DFT results

When a 2D sheet of V3Te2 (I4/mmm) (layer count 1) is calculated with HSE06+D3(BJ), the mean density of states in a window of roughly ±0.2 eV centred on E_F is 0.512 states/eV per atom. When Fe3AlSi2 (110) (P4/mmm) (3.9-Å-thick slab) is calculated with HSE12s, the mean density of states in a window of roughly ±0.2 eV centred on E_F is 0.321 states/eV per atom, the electron spin polarization in an energy window around E_F is -14.84 % and the highest spin magnetic moment among all atomic sites is 3.131 Bohr magnetons. When Mo3Pd2N (001) (P4132) (6.8-Å-thick slab) is calculated with DFT-PBEsol, the mean density of states in a window of roughly ±0.2 eV centred on E_F is 0.832 states/eV per atom. We ran vdW-DF-C09 on Ta3Ru2Al (P4/mmm) and found that its mean density of states in a window of roughly ±0.2 eV centred on E_F is 0.689 states/eV per atom. We ran DFT-r2SCAN on the (10-10) surface of Ca2HfIr3 (P63/mmc) (9.8 Å film) (remark: doubtful) and found that its mean density of states in a window of roughly ±0.2 eV centred on E_F is 0.633 states/eV per atom. When CaFeCoC2 (I-4m2) is calculated with DFT (LDA), the mean density of states in a window of roughly ±0.2 eV centred on E_F is 0.420 states/eV per atom. When PtIn4 (101) (P4/nbm) (4.3-Å-thick slab) is calculated with WC (remark: doubtful), the mean density of states in a window of roughly ±0.2 eV centred on E_F is 0.487 states/eV per atom. When Co5Pd (P4/mmm) is calculated with r²SCAN+SOC, the mean density of states in a window of roughly ±0.2 eV centred on E_F is 0.752 states/eV per atom, the highest spin magnetic moment among all atomic sites is 1.984 Bohr magnetons and the maximum on-site orbital magnetic moment (absolute value) is 0.073 Bohr magnetons.